With r2SCAN meta-GGA, we obtain for KRu2P2 (I4/mmm, #139) a net magnetic moment μ of 0.00 μ_B/atom.
With HSE06 hybrid DFT, we obtain for Rb2NaRuBr6 (I4/m, #87) a computed E_g of 1.98 eV.
Calculations on Fe8Co8Ga5Te4 (P4/mmm, #123) with r2SCAN meta-GGA yield a cell volume per atom of 16.0 Å³ per atom.
Calculations on Mg6RhSn10SbO30 (Cm, #8) with HSE06 hybrid DFT yield a cell volume per atom of 12.8 Å³ per atom.
With r2SCAN meta-GGA, we obtain for Be2GaVN4 (I-42m, #121) a net magnetic moment μ of 0.00 μ_B/atom.
Calculations on Fe5Pd7 (C2/m, #12) with r2SCAN meta-GGA yield a formation energy of -0.11 eV per atom.
With r2SCAN+rVV10, we obtain for Hg5Cd12GeSe6S12 (Cm, #8) a computed E_g of 0.47 eV.
Calculations on Li4MgIn2GeTe4S4 (P-42m, #111) with r2SCAN meta-GGA yield a cell volume per atom of 26.4 Å³ per atom.
With r2SCAN meta-GGA, we obtain for BeGa2SiN4 (I-4, #82) a cell volume per atom of 9.7 Å³ per atom.
With r2SCAN meta-GGA, we obtain for BaZr2GeO (P4/nmm, #129) a crystal density of 6.50 g cm⁻³, an energy relative to competing phases of 194 meV atom⁻¹, a cohesive energy E_c of 5.50 eV per atom and a Fermi-level density of states of 0.63 per eV per atom.
With r2SCAN meta-GGA, we obtain for a (11-20)-oriented Zr3Ti2Si3 surface (P6_3/mcm, #193) a surface energy σ of 2.36 J/m2.
With r2SCAN+rVV10, we obtain for Li3GeTeSe2 (P21/c) a formation energy of -0.92 eV per atom.
With r2SCAN meta-GGA, we obtain for Pt12CuAu5 (P31m, #157) a formation energy of 0.00 eV per atom.
With r2SCAN+rVV10, we obtain for GaS (P4_2/m, #84) a B_0 of 17 GPa. Experimentally, GaS (P63/mmc) has a bulk modulus of 37 GPa.
With r2SCAN meta-GGA, we obtain for VSi3 (Cmcm, #63) a cell volume per atom of 14.2 Å³ per atom.
With r2SCAN meta-GGA, we obtain for K6Ir2O9 (Cm) (remark: the crystal is unstable) a decomposition energy per O2 released of 0.86 eV per molecule.